Task: estimate the ωB97X-D3(BJ) result for gaseous BCl2(AsH3)⁺ (singlet, cation of: (arsine)dichloroboron).
Answer: Hirshfeld charge on B 0.16 e, Hirshfeld charge on each Cl atom 0.07 e and Hirshfeld charge on the arsine ligand 0.69 e

Task: estimate the PBEsol result for a single Cu adatom on the Ru_0.75Au_0.25 top layer of Ru(0001) (remark: not checked against measurements; the added element's arrangement is assumed).
Answer: E_d (hopping, easiest direction) 0.381 eV

Q: What does r2SCAN+rVV10 give for the reaction O(surface) + Br2(g) → 2 Br(surface) + 1/2 O2(g) on surface obtained from bare a-HfO2 by exchanging 2.5 O per nm² for 2 Br apiece (1.20 nm² surface cell) (remark: not checked against measurements; a rebuilt layer, which a real surface needn't reach; one patch of a glass that a learned potential made)?
A: The integral reaction energy at this coverage, averaged from zero coverage is -0.61 eV.

Task: estimate the DD-PBE0 on HSE06 geometries result for the Zn vacancy paired with substitutional N on the O site in wurtzite ZnO (charge 0, spin 1/2, about C1 symmetry, nucleus: Zn with 3 O at 1.96 to 2.02 Å and 1 N at 1.99 Å, 1.99 Å from the atom with the most spin) (remark: this charge is never the stable one; the isotropic part lacks core polarization).
Answer: ⁶⁷Zn isotropic hyperfine interaction A_iso -11.0 MHz and axial component (A∥ − A_iso)/2 of the ⁶⁷Zn hyperfine tensor 2.00 MHz

Q: What does r2SCAN-D4/SMD//B3LYP-D4 with 12 explicit outer waters give for the aqueous equilibrium [Ce(NH3)(H2O)8]⁴⁺ ⇌ [Ce(NH3)(OH)(H2O)7]³⁺ + H⁺ (remark: the same calculation in ωB97M-V/SMD missed its lab check; the method's mean absolute error on like measurements is 2.6 log units)?
A: The acid dissociation constant (pKa) at 25 °C is -3.2.

Q: What does r2SCAN give for an O atom (bonded to 3 In and 1 Zn at 2.04 to 2.20 Å) in amorphous mixed oxide of indium, gallium and zinc in the atomic proportions 3:1:1 (quenched sample no. 1, free of defects) (remark: such values missed their lab check; a learned potential made the glass)?
A: The ¹⁷O QCC (C_Q) is 1.64 MHz and the EFG asymmetry parameter η is 0.33.

Q: What does r2SCAN give for an O atom (bonded to 1 Ga and 3 Zn; 2.93 Å from the defect) at interstitial H (charge -1; as H on metal; nearest metals Zn at 1.7 Å, Zn at 1.9 Å, Zn at 2.3 Å, Zn at 2.8 Å and Zn at 3.0 Å) in amorphous Ga-Zn oxide (Ga:Zn = 1:1) (remark: such values missed their lab check; a learned potential made the glass; usually not the lowest form at this charge; includes a lasting rearrangement of the glass)?
A: The ¹⁷O QCC (C_Q) is 2.34 MHz and the EFG asymmetry parameter η is 0.49.

Task: estimate the ωB97M-V//r2SCAN+rVV10 result for the reaction B(CH3)3(g) → B(CH3)2* + CH3* (dissociative adsorption) at two neighbouring top atoms (bare Si and bare Si) on otherwise hydrogen-covered 4H-SiC(0001) (0.98 nm² surface cell) (remark: r2SCAN+rVV10 missed its lab check on barriers; a spin crossing wasn't calculated; its electronic state is in doubt).
Answer: transition-state energy relative to the separated reactants -1.09 eV

Q: What does HSE06 give for V_In + 3 H near the a-HfO2/a-In3GaZn2O8 interface (in the amorphous In3GaZn2O8, 3.2 Å away from interface 1) (remark: one site in one model; not checked against measurements)?
A: The E_B (positive = exothermic binding) from 3 atomic H, midgap E_F in a-In3GaZn2O8 is 13.28 eV and the energy required to remove 3 H as free atoms, with E_F at the CBM of amorphous In3GaZn2O8 is 11.10 eV.

Task: estimate the r2SCAN+rVV10 result for zinc blende Al0.67Sc0.33N with Hf on 6.25% of the cation sites and compensating vacancies on 2.08% of the cation sites (stress-free, one quasi-random Al28Sc16Hf3N48 cell).
Answer: effective coordination of Al atoms 4.0, mean bond length of aluminum atoms 1.913 Å, effective coordination of Sc atoms 4.0, mean bond length of scandium atoms 2.075 Å, effective coordination of Hf atoms 3.9 and mean bond length of hafnium atoms 2.031 Å

Task: estimate the HSE06 on r2SCAN geometries result for an O atom (bonded to 1 Ga and 3 Zn; 3.41 Å from the defect) at an O vacancy holding one H (charge +1; as H on metal; the missing O was bonded to 2 In and 1 Ga; nearest metals Ga at 1.8 Å, In at 2.2 Å, In at 2.4 Å, Ga at 3.4 Å and Zn at 3.5 Å) in amorphous In-Ga-Zn oxide (In:Ga:Zn = 3:1:2) (remark: such values missed their lab check; a learned potential made the glass).
Answer: ¹⁷O QCC (C_Q) 0.61 MHz

Task: estimate the r2SCAN+rVV10 result for a freestanding ZrO2 membrane with (110) faces and 12 cation layers, derived from the polar oIII polymorph (Pca2_1) (polar axis along c, clean surfaces) (remark: this method missed its lab check).
Answer: percent change in the distance between cation planes 1 and 2 with respect to the bulk (counting inward from each surface and averaging the two) -17.0 %, percent change in the distance between cation planes 2 and 3 with respect to the bulk (counting inward from each surface and averaging the two) 7.6 %, percent change in the distance between cation planes 3 and 4 with respect to the bulk (counting inward from each surface and averaging the two) -4.6 %, percent change in the distance between cation planes 4 and 5 with respect to the bulk (counting inward from each surface and averaging the two) 1.8 %, percent change in the distance between cation planes 5 and 6 with respect to the bulk (counting inward from each surface and averaging the two) -1.1 % and percent change in the distance between cation planes 6 and 7 with respect to the bulk (counting inward from each surface and averaging the two) 0.7 %

Task: estimate the r2SCAN result for an O atom (bonded to 2 In and 1 Ga; 1.87 Å from the defect) at interstitial H (charge -1; as a hydroxyl; nearest metals Ga at 2.6 Å, In at 2.6 Å, Ga at 2.6 Å, In at 2.7 Å and Ga at 3.1 Å) in amorphous mixed oxide of indium, gallium and zinc in the atomic proportions 2:2:1 (remark: such values missed their lab check; a learned potential made the glass; it may ionize in a larger cell; metals trap two of the electrons, and in HSE06 such forms are almost never as stable as charge +1).
Answer: ¹⁷O QCC (C_Q) 3.69 MHz and EFG asymmetry parameter η 0.81

Q: What does transition-state theory on optB88-vdW//r2SCAN+rVV10 give for HfCl4 adsorbed on a full inhibitor layer of butylphosphonic acid (bound by BuPO3H2 + H* → PC4H10O3* + H2; 5.1 per nm²), less one molecule per cell, on Si(100)-(2×1), with one H on each dimer atom (1.18 nm² cell) (remark: not checked against measurements; with estimated vibrations)?
A: The Arrhenius E_a for molecular desorption at 250 °C is 1.06 eV, the lg(k_des/s⁻¹), molecular desorption, T = 150 °C is 4.7, the lg(k_des/s⁻¹), molecular desorption, T = 250 °C is 7.1 and the lg(k_des/s⁻¹), molecular desorption, T = 350 °C is 8.7.

Q: What does CCSD(T)//ωB97X-D3(BJ) give for the gas-phase dissociation Nb(O)Me3 → NbMe3 + O (remark: not checked against measurements; some of this molecule's thresholds have a large triples correction)?
A: The ΔE_diss(0 K) is 8.24 eV.

Q: What does transition-state theory on rev-vdW-DF2//r2SCAN+rVV10 give for the reaction O-H* + Si(OMe)4 → O-Si(OMe)3* + MeOH (first ligand exchange) on amorphous SiO2 with an areal OH density of 4.1 groups/nm² (1.45 nm² surface cell) (remark: r2SCAN+rVV10 missed its lab check on barriers; a higher saddle may lie on the way; one patch of a glass that a learned potential made)?
A: The log10 of the surface reaction rate constant in s⁻¹, starting from the adsorbed state, at 100 °C is -3.3, the log10 of the surface reaction rate constant in s⁻¹, starting from the adsorbed state, at 200 °C is 0.0, the log10 of the surface reaction rate constant in s⁻¹, starting from the adsorbed state, at 300 °C is 2.1 and the log10 of the surface reaction rate constant in s⁻¹, starting from the adsorbed state, at 400 °C is 3.6.

Task: estimate the RPBE//rev-vdW-DF2 result for Al–ligand bond scission in Al(CH3CH(CH2)CH3)Cl* yielding AlCl* and CH3CH(CH2)CH3* on the Al/Rh-terminated (110) surface of RhAl.
Answer: transition-state energy relative to the adsorbed reactant 0.73 eV

Task: estimate the LDA result for a 5-layer stack of MoS2 in AbA CaC AbA BcB CbC stacking (registry given bottom first, anions in caps) (remark: not checked against measurements; the LDA lacks long-range dispersion).
Answer: E_b per interface 12.66 meV/Å^2

Task: estimate the optB88-vdW//r2SCAN+rVV10 result for the reaction [C5H7O2]* + TiCl4 → Cl* + [C5H7O2]TiCl3 at a full inhibitor layer of acetylacetone (enol) (bound by Hacac + NH2* → C5H7O2* + NH3; 3.4 per nm²), less one molecule per cell, on amorphous Si3N4 with surface densities of 4.3 NH2 and 4.3 NH per nm² (1.16 nm² supercell) (remark: not checked against measurements; its edge-sharing tetrahedra may be unusually reactive; one patch of a glass that a learned potential made; the slab has a lower form).
Answer: transition-state energy relative to the separated reactants 1.43 eV, E_a from the adsorbed state 2.57 eV, reaction energy from the separated reactants to the adsorbed products -0.09 eV and ΔE_rxn (separated reactants → separated products) -0.02 eV

Task: estimate the B3LYP-D4/C-PCM result for aqueous SiF2-O in the ring SiF2O(SiH2O) (before any attack on the bond shown by the dash).
Answer: Si(central)–O(leaving) bond length 1.643 Å

Q: What does ωB97M-V//ωB97X-D3(BJ) give for the gas-phase dissociation InEt2(hmds) → InEt(hmds) + C2H5 (hmds: bis(trimethylsilyl)amido) (remark: not checked against measurements)?
A: The ΔE_diss(0 K) is 2.51 eV.

Task: estimate the DD-RSH-CAM result for Pd in an interstitial position in β-Ga2O3 (space group C2/m).
Answer: nearest-neighbor Pd-O distance (charge state +4) 1.94 Å, nearest-neighbor Pd-O distance (charge state +2) 1.93 Å, nearest-neighbor Pd-O distance (charge state +1) 1.98 Å and nearest-neighbor Pd-O distance (charge state 0) 1.98 Å

Task: estimate the PBE0-D3(BJ)/SMD//B3LYP-D4 with no outer waters result for the aqueous conversion of [Cu(C2H2O2S)(H2O)3] (square pyramidal, doublet, ligand bound by 1 carboxyl O and 1 thiol S) to [Cu(C2H2O2S)(H2O)2] (square planar, doublet, ligand bound by 1 carboxyl O and 1 thiol S) (balanced by liquid water; ligand, in any protonation state: thioglycolate) (remark: not checked against measurements).
Answer: standard Gibbs free energy change at 25 °C -3.0 kJ mol⁻¹

Task: estimate the LAK on r2SCAN geometries result for 4H-SiC (P63mc) with a substitutional In concentration of 1.0×10²¹/cm³ (2.08% of C lattice sites) (ordered neutral h-site dopants, 4 Si neighbors, undoped-host lattice (r2SCAN), site sym. 3m, w/o SOC) (remark: not checked against measurements; another form is close in energy, and other methods may prefer it).
Answer: calculated mean energy of the lowest minority-spin impurity band in the gap (above the valence band edge) 1.41 eV, calculated bottom of the lowest minority-spin impurity band in the gap (above the valence band edge) 1.36 eV, calculated top of the lowest minority-spin impurity band in the gap (above the valence band edge) 1.43 eV, degree of occupation of the lowest minority-spin impurity band in the forbidden gap 100 %, share on In of the lowest minority-spin impurity band in the gap 31 % and weight of the lowest minority-spin in-gap impurity band on the atoms neighboring In 27 %